DFT-r2SCAN run on GaIn3N4 [P-43m, No. 215] (remark: doubtful: the gap is so narrow that the bands may be inverted) finished: CBM effective mass = 0.03 m_0
DFT-PBE run on KAgTe [P4/nmm] finished: CBM effective mass = 0.14 m_0
DFT-PBEsol run on open-framework Si (Si24) [Cmcm], +3% biaxial strain in the (100) plane finished: CBM effective mass = 0.28 m_0 [experiment: unstrained Si (phase not stated): electron mass 0.19 m_e (lowest value of the anisotropic mass)]
PW91 run on Ruddlesden-Popper Sr2TiO4 [I4/mmm] (remark: doubtful) finished: CBM effective mass = 0.64 m_0
DFT-PBEsol run on AgSbO2 [C2/m, No. 12] finished: CBM effective mass = 0.72 m_0
DFT (LDA) run on T2-MgAl2C2, -1.6% biaxial strain in the (11-20) plane finished: CBM effective mass = 0.36 m_0
DFT-PBE run on Sc2InGaO6 [Cm, No. 8], +1.5% uniaxial strain along [010] finished: CBM effective mass = 0.44 m_0
DFT-PBE run on Zn2SiO4 phase II, +1.5% biaxial strain in the (001) plane, other dimensions held finished: CBM effective mass = 0.32 m_0
GLLB-SC run on GaAl7N8 [P3m1, No. 156], at 3 GPa finished: CBM effective mass = 0.35 m_0
PBE+D3(BJ) run on Ga4Te3Se [P3m1], +1.5% biaxial strain in the (0001) plane (remark: doubtful: the gap is so narrow that the bands may be inverted) finished: CBM effective mass = 0.11 m_0
DFT-r2SCAN run on Sc5InN6 [P2/m, No. 10], +1% uniaxial strain along [010] finished: CBM effective mass = 0.33 m_0
DFT-r2SCAN run on Ti2PtNiGe2 [P-4m2, No. 115] finished: CBM effective mass = 0.94 m_0
DFT-r2SCAN run on Sn2SiGeO8 [Pmmm], +1% uniaxial strain along [100] finished: CBM effective mass = 0.25 m_0
DFT-PBEsol run on KAuS5 [Ibam, No. 72], +1.2% shear strain between [010] and [001] (remark: doubtful: the differences between the cells may be largely numerical noise or rounding) finished: CBM effective mass = 0.85 m_0
DFT-PBE run on InSe, 2D sheet finished: CBM effective mass = 0.36 m_0
r²SCAN+D3(BJ) run on Se [P3121, No. 152] (remark: doubtful: it relaxed to a cell whose proportions differ from the given one's by over 8%) finished: CBM effective mass = 0.22 m_0